First-principles data

Nb2CaO6 [C2/m], electrons by HSE06 + SOC => max. power factor/τ (T = 300 K) 7.7 ×10¹⁰ W/(m K² s), max. power factor/τ (T = 600 K) 27 ×10¹⁰ W/(m K² s), max. power factor/τ (T = 900 K) 40 ×10¹⁰ W/(m K² s)
Sb2SeS2 [R-3m], electrons by r2SCAN + SOC (remark: The undoped crystal's own electrons and holes change the coefficient by 10 μV/K or more up to 10¹⁸ per cm³ at 600 K and up to 10¹⁹ at 900 K, and the second set's often at heavier doping and lower temperature too. Those values hang on the gap, and on giving electrons and holes the same relaxation time. r2SCAN usually makes a gap too narrow. HSE06 gives these bands a gap of 0.76 eV) => highest power factor normalised by the relaxation time at 300 K with a Seebeck coefficient of magnitude no less than 100 microvolts per K 4.4 ×10¹⁰ W/(m K² s), highest power factor normalised by the relaxation time at 600 K with a Seebeck coefficient of magnitude no less than 100 microvolts per K 9.5 ×10¹⁰ W/(m K² s)
Ag6Te2Se [C2/m], electrons by HSE06 + SOC => max. power factor/τ (T = 300 K) 2.4 ×10¹⁰ W/(m K² s), max. power factor/τ (T = 600 K) 3.4 ×10¹⁰ W/(m K² s), max. power factor/τ (T = 900 K) 11 ×10¹⁰ W/(m K² s)
AlScO3 [R-3], electrons by HSE06 + SOC => max. power factor/τ (T = 300 K) 31 ×10¹⁰ W/(m K² s), max. power factor/τ (T = 600 K) 50 ×10¹⁰ W/(m K² s), max. power factor/τ (T = 900 K) 60 ×10¹⁰ W/(m K² s)
InAlP2 [I-42d], electrons by HSE06 + SOC => max. power factor/τ (T = 300 K) 8.7 ×10¹⁰ W/(m K² s), max. power factor/τ (T = 600 K) 30 ×10¹⁰ W/(m K² s), max. power factor/τ (T = 900 K) 70 ×10¹⁰ W/(m K² s)
ZnBa2O3 [C2/c], electrons by r2SCAN + SOC => max. power factor/τ (T = 300 K) 5.4 ×10¹⁰ W/(m K² s), max. power factor/τ (T = 600 K) 16 ×10¹⁰ W/(m K² s), max. power factor/τ (T = 900 K) 27 ×10¹⁰ W/(m K² s)
titanite-type TaAlCaO5, electrons by HSE06 + SOC => max. power factor/τ (T = 300 K) 15 ×10¹⁰ W/(m K² s), max. power factor/τ (T = 600 K) 38 ×10¹⁰ W/(m K² s), max. power factor/τ (T = 900 K) 58 ×10¹⁰ W/(m K² s)
ZrSeS [P3m1], holes by r2SCAN + SOC (remark: The undoped crystal's own electrons and holes change the coefficient by 10 μV/K or more up to 10¹⁹ per cm³ at 900 K, and the second set's often at heavier doping and lower temperature too. Those values hang on the gap, and on giving electrons and holes the same relaxation time. r2SCAN usually makes a gap too narrow. HSE06 gives these bands a gap of 1.19 eV) => max. power factor/τ (T = 300 K) 9.8 ×10¹⁰ W/(m K² s), max. power factor/τ (T = 600 K) 27 ×10¹⁰ W/(m K² s), max. power factor/τ (T = 900 K) 50 ×10¹⁰ W/(m K² s)
Ba2Ti4O9F2 [C2/m], holes by r2SCAN + SOC (remark: The holes are so heavy that they may hop rather than move in bands, which the calculation assumes) => max. power factor/τ (T = 300 K) 16 ×10¹⁰ W/(m K² s), max. power factor/τ (T = 600 K) 23 ×10¹⁰ W/(m K² s), max. power factor/τ (T = 900 K) 24 ×10¹⁰ W/(m K² s)
open-framework Si (Si24) [Cmcm], holes by r2SCAN + SOC (remark: The undoped crystal's own electrons and holes change the coefficient by 10 μV/K or more up to 10¹⁹ per cm³ at 900 K, and the second set's often at heavier doping and lower temperature too. Those values hang on the gap, and on giving electrons and holes the same relaxation time. r2SCAN usually makes a gap too narrow. HSE06 gives these bands a gap of 1.03 eV) => max. power factor/τ (T = 300 K) 4.5 ×10¹⁰ W/(m K² s), max. power factor/τ (T = 600 K) 12 ×10¹⁰ W/(m K² s), max. power factor/τ (T = 900 K) 20 ×10¹⁰ W/(m K² s)
ordered In0.125Ga0.875As [F-43m], holes by r2SCAN + SOC (remark: The undoped crystal's own electrons and holes change the coefficient by 10 μV/K or more up to 10¹⁸ per cm³ at 900 K, and the second set's often at heavier doping and lower temperature too. Those values hang on the gap, and on giving electrons and holes the same relaxation time. r2SCAN usually makes a gap too narrow. HSE06 gives these bands a gap of 1.00 eV) => max. power factor/τ (T = 300 K) 8.6 ×10¹⁰ W/(m K² s), max. power factor/τ (T = 600 K) 30 ×10¹⁰ W/(m K² s), max. power factor/τ (T = 900 K) 54 ×10¹⁰ W/(m K² s)
GeSi2As3 [C2/m], electrons by r2SCAN + SOC (remark: The undoped crystal's own electrons and holes change the coefficient by 10 μV/K or more up to 10¹⁸ per cm³ at 900 K, and the second set's often at heavier doping and lower temperature too. Those values hang on the gap, and on giving electrons and holes the same relaxation time. r2SCAN usually makes a gap too narrow. HSE06 gives these bands a gap of 1.24 eV) => max. power factor/τ (T = 300 K) 9.6 ×10¹⁰ W/(m K² s), max. power factor/τ (T = 600 K) 25 ×10¹⁰ W/(m K² s), max. power factor/τ (T = 900 K) 45 ×10¹⁰ W/(m K² s)
Y2Ti2O7 [Cmc21], holes by r2SCAN + SOC (remark: The holes are so heavy that they may hop rather than move in bands, which the calculation assumes) => max. power factor/τ (T = 300 K) 13 ×10¹⁰ W/(m K² s), max. power factor/τ (T = 600 K) 13 ×10¹⁰ W/(m K² s), max. power factor/τ (T = 900 K) 12 ×10¹⁰ W/(m K² s)
ScInSe3 [Cmc21], electrons by r2SCAN + SOC (remark: The undoped crystal's own electrons and holes change the coefficient by 10 μV/K or more up to 10¹⁸ per cm³ at 900 K, and the second set's often at heavier doping and lower temperature too. Those values hang on the gap, and on giving electrons and holes the same relaxation time. r2SCAN usually makes a gap too narrow. HSE06 gives these bands a gap of 1.29 eV) => max. power factor/τ (T = 300 K) 13 ×10¹⁰ W/(m K² s), max. power factor/τ (T = 600 K) 26 ×10¹⁰ W/(m K² s), max. power factor/τ (T = 900 K) 38 ×10¹⁰ W/(m K² s)
Al2CuAsSe2 [I-4m2], holes by HSE06 + SOC => highest power factor normalised by the relaxation time at 300 K with a Seebeck coefficient of magnitude no less than 100 microvolts per K 11 ×10¹⁰ W/(m K² s)
Al5O3N3 [Pmm2], electrons by r2SCAN + SOC => max. power factor/τ (T = 300 K) 5.6 ×10¹⁰ W/(m K² s), max. power factor/τ (T = 600 K) 18 ×10¹⁰ W/(m K² s), max. power factor/τ (T = 900 K) 36 ×10¹⁰ W/(m K² s)